Computed values

crystal, space group, system, functional, remark, result
Nb2NiRu, P4/mmm, 1 + 1 superlattice, DFT (r2SCAN), -, formation energy from the elements -0.18 eV per atom
monoclinic K2AlRhSeS3, Cm, 2 + 2 superlattice, PET-OMAD-S+D3(BJ) (machine-learned potential), -, volume per atom 19.8 Å³ per atom
orthorhombic W4Ir2PtAg intermetallic, Pmm2, -, SG4, -, DOS within ~0.4 eV of EF 0.533 states/eV per atom
La2Cu2Zn4SiGe, Pmm2, 1 + 1 superlattice, DFT (r2SCAN), -, formation energy from the elements -0.49 eV per atom
tetragonal gold copper silver sulfide AuCuAgS2, P4/mmm, 1 + 1 superlattice, MS0, -, volume per atom 19.5 Å³ per atom
orthorhombic Pd4Ag2AlGa intermetallic, Pmmm, 1 + 1 superlattice, hybrid DFT (HSE06), -, DOS within ~0.4 eV of EF 0.245 states/eV per atom
tetragonal magnesium lanthanum carbide MgLa2C2, I4/mmm, -, hybrid DFT (HSE06), -, calculated E_gap 0.00 eV
tetragonal Hf3Au intermetallic, P4/mmm, -, SCAN, doubtful: it includes the strain energy of another functional's geometry, formation energy from the elements -0.40 eV per atom
Ti4CrWGa4, P4/m, -, DFT (PBEsol), -, net magnetization 0.23 μ_B/atom
trigonal barium strontium gold arsenide BaSrAu2As2, P-3m1, 1 + 1 superlattice, AM05, -, elastic Debye temperature θD 232.6 K
tetragonal TaNbWAl intermetallic, P4mm, 3 + 3 superlattice, DFT (PBEsol), -, formation energy from the elements -0.11 eV per atom
rhombohedral ZrTiSe2H2Br2, R3m, 1 + 1 superlattice, TM, -, electron effective mass m* 1.58 m0